Calculated properties

AlO6ScY2 (R-3, no. 148), neutral Al monovacancy, supercell of 40 atoms by PBEsol -> M_tot per cell 2.918 μ_B, maximum site-projected spin moment 0.220 μ_B
GaN3Sc2 (P-3m1, no. 164), Cd substituting for Ga, site fraction 1/4 by HSE06 (remark: doubtful) -> M_tot per cell 0.250 μ_B, maximum site-projected spin moment 0.028 μ_B
tetragonal perovskite BaO3Ti, neutral Ti monovacancy, supercell of 30 atoms by PBE -> M_tot per cell 4 μ_B, maximum site-projected spin moment 0.457 μ_B
antifluorite Li2Se (Fm-3m), Cl substituting for Se, 1 in 16 by r²SCAN+D4 (remark: doubtful) -> M_tot per cell 0.083 μ_B, maximum site-projected spin moment 0.001 μ_B